First-principles data

* α-cristobalite SiO$_{2}$(101) surface with a single-silanol density of 4.9 nm⁻², reaction O-WF5* + H2O2 → O-WF4(OOH)* + HF (co-reactant's ligand exchange; following O-H* + WF6 → O-WF5* + HF; the grafted W is bonded to one O of the surface), 1.63 nm² surface cell: r²SCAN+rVV10 W-O distance at the transition state (a bond that the reaction forms) 2.02 Å, H-O distance at the transition state (a bond that the reaction forms) 0.99 Å, H-F distance at the transition state (a bond that the reaction forms) 1.19 Å, O-H distance at the transition state (a bond that the reaction breaks, shorter of two) 1.14 Å, O-H distance at the transition state (a bond that the reaction breaks, longer of two) 1.78 Å, W-F distance at the transition state (a bond that the reaction breaks) 2.16 Å